We ran rev-vdW-DF2 on Al(CH$_{3}$)$_{3}$* on Br-precovered Mo(321), 6.3 Br nm⁻² (slab cell with a surface area of 1.11 nm²) (remark: an adsorbed state may be short-lived) and found that its adsorbate net charge from Bader charge analysis is 0.02 e, its ΔWF on adsorption is -0.22 eV and its maximum harmonic vibrational wavenumber of the adsorbate is 3048 1/cm.
When OOH on acac-precovered Ir(111) (3.1 acac/nm²) (1.61 nm² cell, acac: acetylacetonate) is calculated with rev-vdW-DF2 (remark: the layer rearranges into a lower form than its reference; an adsorbed state may be short-lived; the layer has a lower arrangement that the search missed; the search may have missed a lower arrangement of the layer), the adsorbate net charge from Bader charge analysis is -0.54 e, the ΔWF on adsorption is 0.00 eV and the maximum harmonic vibrational wavenumber of the adsorbate is 3222 1/cm.